Hg1 S1 Te1 Zn1 [P3m1, #156]
functional: Stillinger-Weber (force field)
volume: 26.6 A^3/atom

Nb3 P4 Ta1 [Pm, #6]
functional: AM05
remark: doubtful: it includes the strain energy of another functional's geometry
ΔEf: -0.42 eV/atom